| Formula | Symmetry | Case | Method | Lowest optical phonon at the zone centre (negative if imaginary) [cm⁻¹] |
|---|---|---|---|---|
| CuN<sub>2</sub> | R-3m | keeping the CuO<sub>2</sub> lattice | r2SCAN+D3(BJ) | 418.7 |
| GaIn<sub>3</sub>Ba<sub>2</sub>O<sub>8</sub> | P3 | - | MACE-MPA-0+D3(BJ) (machine-learned potential) | -136.2 |
| NiPd<sub>2</sub>Pt<sub>2</sub>Co<sub>3</sub> | P-4m2 | - | MACE-MPA-0 (machine-learned potential) | 90.00 |
| Ga<sub>3</sub>InNAs<sub>3</sub> | P3m1 | - | PET-OMat-S (machine-learned potential) | 38.66 |